Calculated properties

Crystal, Space group, System, Functional, Remark, Result
gas-phase reaction Sn(NMe2)(OiPr)3 → Sn(NMe2)(OiPr)2 + OiPr, -, -, ωB97M(2)//PBE0-D3(BJ), not checked against measurements, bond dissociation enthalpy at 298 K 325.4 kJ/mol
HfSi2, Cmcm, "off-center O on Si's site, the 4c Si site whose nearest neighbor is Si at 2.58 Å", LAK + defect scattering theory, not checked against measurements, residual resistivity in the dilute limit (averaged over directions) 60.9 μΩ cm per at.%
dissociative ionization of gaseous Si(SiCl3) to Si + SiCl3⁺ + 2 e⁻ by electron impact, -, -, B2GP-PLYP-D3(BJ)//ωB97X-D3(BJ), not checked against measurements, thermochemical threshold energy at 0 K 10.52 eV
am-InGaZnO4 with a surface OH concentration of 6.9 per nm², -, "Cl atom (bonded to Ta, and to In of the surface) of intact adsorbed TaCl5, adsorbed at a surface density of 0.86 × 10¹⁴ per cm²", r²SCAN ΔSCF on r²SCAN+rVV10 geometries, "not checked against measurements; one small patch, and a learned potential made the glass; the surface is metastable, as it has a lower form; at best metastable, as a reacted form is lower; a bond of the surface opens", "core-level Cl 2p3/2 binding-energy shift (relative to Cl bonded to Ta in gaseous TaCl5, 2.27 Å from its heavy neighbour) -2.55 eV; initial-state part of the Cl 2p3/2 shift (relative to Cl bonded to Ta in gaseous TaCl5, 2.27 Å from its heavy neighbour) -1.52 eV; final-state (screening) part of the Cl 2p3/2 shift (relative to Cl bonded to Ta in gaseous TaCl5, 2.27 Å from its heavy neighbour) -1.03 eV"
amorphous Ga-Zn oxide (Ga:Zn = 1:5), -, "Zn atom (neighbours O at 1.85, 1.93 and 1.96 Å; nearest metal Ga at 2.73 Å; 2.16 Å from the defect) at an O vacancy (charge +1; the missing O was bonded to 4 Zn; nearest metals Zn at 1.8 Å, Zn at 2.0 Å, Zn at 2.2 Å, Zn at 2.7 Å and Zn at 3.6 Å)", r2SCAN meta-GGA, a learned potential made the glass; this form is never the stable one in HSE06, net s spin on the atom (in its PAW sphere) 0.004 electrons; net p spin on the atom (in its PAW sphere) 0.009 electrons; net d spin on the atom (in its PAW sphere) 0.007 electrons
pristine Ru(0001), -, "surface Ru atom (bonded to 9 Ru, and to 2 C and Ru of the adsorbate; 0.2 Å above the adsorbate-free surface's top heavy atom; one of 3 alike) beside intact adsorbed tricarbonyl(2,3-dimethylbutadiene)ruthenium, adsorbed at a surface density of 0.99 × 10¹⁴ per cm²", r²SCAN on r²SCAN+rVV10 geometries, "at best metastable, as a reacted form is lower", "Bader charge of Ru (ground state) 0.12 e; Bader charge of Ru (with the core hole, counting its charge) -0.17 e; range of the initial-state Ru 3d5/2 shifts over the like atoms (highest less lowest) 0.07 eV"
short-circuited TiC(001)/KNbO3(001)/TiC(001) heterostructure with KNbO3 in the tetragonal P4mm phase, -, "16 cation planes thick, ending in NbO2 below and KO above, rock-salt TiC strained to fit the film, abrupt single-domain model", PBEsol on r²SCAN+rVV10 geometries, not checked against measurements; the electrode is strained by up to 8.1%, energy difference between the polarities (polarized up minus down) 0.02 J/m²
Co(Me-amd)2 adsorbed on Co/Si-terminated CoSi(100) precovered with 6.4 Cl per nm², -, "1.56 nm² cell, Me-amd: N,N'-dimethylacetamidinate", r²SCAN+rVV10//rev-vdW-DF2, "the same calculation in rev-vdW-DF2 missed its lab check on clean surfaces; the energy of spin polarization is rev-vdW-DF2's; the slab's lower magnetic state isn't used; may be bound too weakly, as this method favours another spin; it binds differently on the clean surface", change in adsorption energy from the clean surface (positive if weaker) 2.35 eV
CH2CCHCCH on Al/Co-terminated CoAl(110), -, -, r²SCAN+rVV10//rev-vdW-DF2, the same calculation in rev-vdW-DF2 missed its lab check on binding energies; the slab's lower magnetic state isn't used, harmonic free energy of adsorption at 10 Pa (200 °C) -3.52 eV; harmonic free energy of adsorption at 10 Pa (300 °C) -3.20 eV; harmonic free energy of adsorption at 10 Pa (400 °C) -2.89 eV
beta-Ga2O3, C2/m, "N on O's site next to N on O's site, charge 0, on the O site with 3 Ga at 1.84 to 1.94 Å, atom: O with 4 Ga at 1.87 to 2.10 Å, 2.7 Å from the defect", r²SCAN ΔSCF, such values missed their lab check, core-level O 1s binding-energy shift (relative to the same site in the perfect crystal) -0.16 eV; core-level O 1s binding-energy shift (relative to the mean over O's sites in the perfect crystal) -0.05 eV; initial-state part of the O 1s shift (relative to the same site in the perfect crystal) -0.20 eV; final-state (screening) part of the O 1s shift (relative to the same site in the perfect crystal) 0.04 eV
*AlH2Cl → *AlHCl + *H on the Al/Ir-terminated IrAl(110) facet, -, -, optB88-vdW//rev-vdW-DF2, this method puts whole depositions too far uphill; a bond is so stretched that an adsorbate may be little more than its pieces, reaction energy (each species adsorbed separately) -0.26 eV
bare Nb(110) surface, -, "etch step CH3Cl(g) → CH3 (on 3 Nb) + Cl (on 3 Nb) (CH3Cl breaking its C-Cl bond), surface unit cell of 1.23 nm²", r²SCAN+rVV10, a structure isn't fully relaxed, Cl-C distance at the transition state (a bond that the reaction breaks) 2.11 Å; lower bound on the transition state's imaginary frequency 83 cm-1
amorphous SiO2 film surface with an areal OH density of 4.1/nm², -, "reaction O-[C2H6ClSi]* + MoCl5 → O-MoCl4* + [C2H6ClSi]Cl at a full inhibitor layer of dichlorodimethylsilane (bound by SiMe2Cl2 + H* → SiC2H6Cl* + HCl; 2.8 per nm²), 1.45 nm² surface unit cell", optB88-vdW//r²SCAN+rVV10, not checked against measurements; one patch of a glass that a learned potential made; the slab has a lower form, reaction energy (from the separated reactants to the adsorbed products) -0.39 eV; reaction energy (from the separated reactants to the separated products) 0.26 eV
an isolated pair of neutral K and Hg atoms, -, "lowest electronic state found, relative to the separate atoms", scalar-relativistic PBE0, not checked against measurements, interaction energy (2.2 Å apart) 3.034 eV; interaction energy (2.4 Å apart) 1.659 eV; interaction energy (2.6 Å apart) 0.869 eV; interaction energy (2.8 Å apart) 0.417 eV; interaction energy (3 Å apart) 0.164 eV; interaction energy (3.25 Å apart) 0.005 eV
"Hf0.5Zr0.5O2 in the tetragonal P42/nmc structure with Gd replacing 12.5% of the cations, charge-balanced by vacancies on 3.12% of the O sites", -, "Hf14Zr14Gd4O62 SQS supercell, one configuration, matched to the polar phase's (111) plane at 0% biaxial strain, own lowest-energy orientation", DFT-LDA, "not checked against measurements; the tetragonal cell is distorted, and is tetragonal only on average; nearer to cubic than to tetragonal", shortest edge of the pseudocubic cell 5.085 Å; middle edge of the pseudocubic cell 5.088 Å; longest edge of the pseudocubic cell 5.105 Å
a 6-layer stack of H-MoTe2 in AbA BcB CaC AbA BcB CaC stacking, -, "sites lettered from the bottom, anions in capitals", optB86b-vdW, not checked against measurements, mean electrostatic potential at layer 2's atoms minus layer 1's (from the bottom) -46.7 mV; mean electrostatic potential at layer 3's atoms minus layer 2's (from the bottom) -57.0 mV; mean electrostatic potential at layer 4's atoms minus layer 3's (from the bottom) -56.9 mV; mean electrostatic potential at layer 5's atoms minus layer 4's (from the bottom) -56.9 mV; mean electrostatic potential at layer 6's atoms minus layer 5's (from the bottom) -63.5 mV
"wz-Zn0.67Mg0.33O with Sn and compensating vacancies on 2.08% and 2.08% of the cation lattice sites, respectively", -, "cell and ions relaxed to zero stress, one Zn30Mg16SnO48 SQS cell, single ferroelectric domain", DFT (PBEsol), the same calculation in r2SCAN+rVV10 missed its lab check; linear only in small strains; functionals disagree widely, "piezoelectric constant d33,f of a clamped film (along c) 15.40 pm/V"
reaction Ti(CH3CH(CH3)O)3(NH)* + H* → Ti(CH3CH(CH3)O)2(NH)* + CH3CH(CH3)OH* on N/Ti-terminated TiN(100), -, -, harmonic transition-state theory on RPBE//rev-vdW-DF2, "the saddle is only one stage's, and another may be higher; DFT didn't follow the whole path", "log10 of the forward rate constant in s⁻¹ (200 °C, per site at unit coverages) 1.7; log10 of the forward rate constant in s⁻¹ (300 °C, per site at unit coverages) 3.7; log10 of the forward rate constant in s⁻¹ (400 °C, per site at unit coverages) 5.2; log10 of the backward rate constant in s⁻¹ (300 °C, per site at unit coverages) 7.6"
MgAl2O4 spinel, -, Cr interstitial, HSE06 hybrid DFT, a lower state may be missing; less sure for a partly filled d or f shell; the host's gap may be too narrow; this method missed its lab check, transition level above valence band (0/-1) 6.96 eV; transition level below conduction band (0/-1) 0.22 eV
bare Mo(110) surface, -, "tetrakis(dimethylamido)hafnium adsorbed, 1.12 nm² surface unit cell", r²SCAN+rVV10, -, shortest distance from the molecule's Hf to the surface's Mo 2.95 Å; shortest distance from the molecule's N to the surface's Mo 2.30 Å; elongation of the molecule's most stretched Hf-N bond on adsorption 7 %; net Bader charge of the adsorbed molecule -0.42 e
O interstitial near the amorphous HfO2/amorphous InGaZn4O7 interface, -, "1.2 Å into a-HfO2 from interface 1, q = +2: 2 O neighbors, q = -2: 2 Hf + 1 Zn neighbors, E_F = E_VBM(a-InGaZn4O7), O2 molecule reference", HSE06 hybrid DFT, one site in one model; includes a wider rearrangement of the stack; the defect moves or rebonds away from this site; not checked against measurements, formation energy (charge -2) 4.38 eV
a-Si3N4 slab terminated by NH2 (4.3 nm⁻²) and NH (4.3 nm⁻²), -, "reaction RuO4 → RuO4* (in which the surface's Si-N bond parts) at a full inhibitor layer of acetylacetone (enol) (bound by Hacac + NH2* → C5H7O2* + NH3; 3.4 per nm²), 1.16 nm² surface unit cell", HSE06-D3(BJ)//r²SCAN+rVV10, "not checked against measurements; from a constrained structure, not a true saddle; its edge-sharing tetrahedra may be unusually reactive; one patch of a glass that a learned potential made; the slab has a lower form", "transition-state energy (relative to the separated reactants) 1.97 eV; activation barrier (from the adsorbed state) 2.38 eV; shift of the transition-state energy by the inhibitor (inhibited less uninhibited surface, each at its best site) 1.42 eV"
intermediate of the gas-phase protolysis Pt(MeCp)(CH3)3 + HI → Pt(MeCp)(CH3)2I + CH4, -, "S = 0, reacting bonds present: only the original Pt-C and the newly formed H-C", ωB97X-D3(BJ), -, H-C distance (bond that the reaction forms) 1.15 Å; H-C Mayer bond order (bond that the reaction forms) 0.73
amorphous Al2O3 film surface with an areal OH density of 7.2/nm², -, "reaction OH* + PhPO3H2 → C6H6O3P* + H2O (PhPO3H2 = phenylphosphonic acid), 1.11 nm² surface unit cell", r²SCAN+rVV10, one patch of a glass that a learned potential made; the slab has a lower form, length of the new Al-O bond in the product 1.80 Å
gas-phase dissociative ionization e⁻ + dmp → (CH3)2NCH2CHCH2 + H⁺ + 2 e⁻, -, parent molecule: 3-dimethylaminopropyl radical, r²SCAN-D4//ωB97X-D3(BJ), not checked against measurements, thermochemical threshold energy at 0 K 15.20 eV
reaction Ni(tmeda)* → Ni(CH3N(CH3)CH2CHN(CH3)CH3)* + H* on Al/Ni-terminated NiAl(110), -, tmeda: tetramethylethylenediamine, r²SCAN+rVV10//rev-vdW-DF2, "the same calculation in rev-vdW-DF2 missed its lab check; the barrier may be too low, as DFT didn't follow the whole path", activation barrier from the adsorbed reactant 1.19 eV
Si(100)-(2×1) slab with one OH at the same end of every dimer in a row and one H at the opposite end, -, "Cl atom (bonded to Si of the surface) of reacted ClF3 (split into Cl (on Si) and 3 × F (on Si)), adsorbed at a surface density of 0.85 × 10¹⁴ per cm²", PBEsol ΔSCF on r²SCAN+rVV10 geometries, not checked against measurements; other products may be lower, core-level Cl 2p3/2 binding-energy shift (relative to Cl bonded to 3 F in gaseous ClF3) -8.41 eV
gaseous SnCl3(NSi2H6)⁻, -, "doublet, anion of: trichloro(disilylamido)tin", ωB97X-D3(BJ), -, shortest Sn-Cl distance (center to ligand) 2.391 Å; longest Sn-Cl distance (center to ligand) 2.496 Å; Sn-N distance 2.050 Å; smallest Cl-Sn-Cl angle 101 degrees; largest Cl-Sn-Cl angle 154 degrees; smallest Cl-Sn-N angle 93 degrees
a single Ru adatom on Cu(111) under 1.5% of biaxial compression, -, -, DFT (PBEsol), not checked against measurements, hopping diffusion barrier in the easiest direction 0.015 eV
solid Ga(thf)Cl3, -, P21/m molecular crystal with 2 formula units in the primitive unit cell, rev-vdW-DF2, -, mean Ga-Cl bond length 2.166 Å; mean Ga-O bond length 1.968 Å; shortest intermolecular Cl-H contact 2.83 Å; shortest intermolecular Cl-O contact 3.18 Å; shortest intermolecular C-H contact 3.09 Å; shortest intermolecular Ga-C contact 3.99 Å
GaN, -, "Rh substitutional on Ga, total magnetic moment 2 μB for q = 0 and 3 μB for q = -1", HSE06 hybrid DFT, such values missed their lab check, "relaxation energy (charge 0, from the geometry of charge -1) 0.63 eV; Huang Rhys factor (charge 0, from the geometry of charge -1) 13; effective phonon energy (charge 0, along the 0/-1 configuration coordinate) 43 meV; relaxation energy (charge -1, from the geometry of charge 0) 0.66 eV; Huang Rhys factor (charge -1, from the geometry of charge 0) 14; effective phonon energy (charge -1, along the 0/-1 configuration coordinate) 41 meV"
"Au2 on S-deficient monolayer MoS2 (freestanding, one S vacancy per 16 top S sites)", -, "most favorable adsorption geometry found, cluster unreacted with the surface", rev-vdW-DF2, the same calculation in r2SCAN+rVV10 missed its lab check; each separated part has a vacancy of its own, binding energy per atom against isolated adatoms (positive if bound) -0.25 eV; energy to detach one atom as an isolated adatom -0.50 eV